crystal	symmetry	system	method	remark	result
rhombohedral NaPrSe2	R-3m	Al in an interstitial position (Al(i))	r²SCAN+rVV10	may include the filling of a band	binding energy of a single interstitial Al atom -3.35 eV; single-Al insertion potential -1.12 V
cubic TaGe	P213	Al in an interstitial position (Al(i))	r²SCAN	-	binding energy of a single interstitial Al atom -2.60 eV; single-Al insertion potential -0.87 V; V(host + one Al atom) − V(host) 16.0 Å^3; change in total magnetic moment of the cell on adding one Al atom 0.00 μ_B
orthorhombic MnFe2Sn3	Cmmm	Al in an interstitial position (Al(i))	r²SCAN	-	binding energy of a single interstitial Al atom -0.51 eV; single-Al insertion potential -0.17 V; V(host + one Al atom) − V(host) 6.9 Å^3; change in total magnetic moment of the cell on adding one Al atom 1.61 μ_B
orthorhombic Ti5P3	Pnma	Al in an interstitial position (Al(i))	r²SCAN	-	binding energy of a single interstitial Al atom -3.47 eV; single-Al insertion potential -1.16 V; V(host + one Al atom) − V(host) 19.9 Å^3; change in total magnetic moment of the cell on adding one Al atom 0.00 μ_B
Ti2SiC MAX phase	-	Al in an interstitial position (Al(i))	r²SCAN	sensitive to the k-mesh, with the framework broken	binding energy of a single interstitial Al atom -1.29 eV
trigonal Hf3C2N	P-3m1	Al in an interstitial position (Al(i))	r²SCAN	-	binding energy of a single interstitial Al atom -7.57 eV; single-Al insertion potential -2.52 V; V(host + one Al atom) − V(host) 17.1 Å^3; change in total magnetic moment of the cell on adding one Al atom 0.00 μ_B
hexagonal Ni7B3	P63mc	Al in an interstitial position (Al(i))	r²SCAN	with one B atom pushed out of its site, with the framework broken	binding energy of a single interstitial Al atom -1.38 eV
monoclinic HfZr2C2	C2/c	Al in an interstitial position (Al(i))	r²SCAN	-	binding energy of a single interstitial Al atom -2.39 eV; single-Al insertion potential -0.80 V; V(host + one Al atom) − V(host) 16.4 Å^3; change in total magnetic moment of the cell on adding one Al atom 0.00 μ_B
zinc-blende InP	-	Al in an interstitial position (Al(i))	r²SCAN+rVV10	may include the filling of a band	binding energy of a single interstitial Al atom -3.32 eV; single-Al insertion potential -1.11 V
β-ZrSi	-	Al in an interstitial position (Al(i))	r²SCAN	-	binding energy of a single interstitial Al atom -4.90 eV; single-Al insertion potential -1.63 V; V(host + one Al atom) − V(host) 21.6 Å^3; change in total magnetic moment of the cell on adding one Al atom 0.00 μ_B
monoclinic HfZr5C4	C2/m	Al in an interstitial position (Al(i))	r²SCAN	-	binding energy of a single interstitial Al atom -2.27 eV; single-Al insertion potential -0.76 V; V(host + one Al atom) − V(host) 19.2 Å^3; change in total magnetic moment of the cell on adding one Al atom 0.00 μ_B
Nb2C	P-3m1	interstitial Al	r²SCAN	-	binding energy of a single interstitial Al atom -3.54 eV; single-Al insertion potential -1.18 V; V(host + one Al atom) − V(host) 18.1 Å^3; change in total magnetic moment of the cell on adding one Al atom 0.00 μ_B
tetragonal Hf8N5	P-4m2	Al in an interstitial position (Al(i))	r²SCAN	-	binding energy of a single interstitial Al atom -3.82 eV; single-Al insertion potential -1.27 V; V(host + one Al atom) − V(host) 16.4 Å^3; change in total magnetic moment of the cell on adding one Al atom 0.00 μ_B
orthorhombic Sc3Sb2Te	Immm	Al in an interstitial position (Al(i))	r²SCAN+rVV10	-	binding energy of a single interstitial Al atom -2.97 eV; single-Al insertion potential -0.99 V; V(host + one Al atom) − V(host) 23.0 Å^3; change in total magnetic moment of the cell on adding one Al atom 1.75 μ_B
rhombohedral Mg3MoO6	R3	Al in an interstitial position (Al(i))	r²SCAN	-	binding energy of a single interstitial Al atom 2.15 eV; single-Al insertion potential 0.72 V; V(host + one Al atom) − V(host) 9.2 Å^3; change in total magnetic moment of the cell on adding one Al atom 3 μ_B
orthorhombic HfZr3N	Pmn21	Al in an interstitial position (Al(i))	r²SCAN	-	binding energy of a single interstitial Al atom -1.94 eV; single-Al insertion potential -0.65 V; V(host + one Al atom) − V(host) 22.5 Å^3; change in total magnetic moment of the cell on adding one Al atom 0.00 μ_B
orthorhombic TiIrO4	Cmmm	Al in an interstitial position (Al(i))	r²SCAN	-	binding energy of a single interstitial Al atom 3.80 eV; single-Al insertion potential 1.27 V; V(host + one Al atom) − V(host) 8.9 Å^3; change in total magnetic moment of the cell on adding one Al atom 2.34 μ_B
MgPt5	Cmmm	interstitial Al	r²SCAN	-	binding energy of a single interstitial Al atom -1.06 eV; single-Al insertion potential -0.35 V; V(host + one Al atom) − V(host) 22.0 Å^3; change in total magnetic moment of the cell on adding one Al atom 0.00 μ_B
orthorhombic Hf2TaC3	Pnma	Al in an interstitial position (Al(i))	r²SCAN	-	binding energy of a single interstitial Al atom -6.61 eV; single-Al insertion potential -2.20 V; V(host + one Al atom) − V(host) 19.4 Å^3; change in total magnetic moment of the cell on adding one Al atom 0.00 μ_B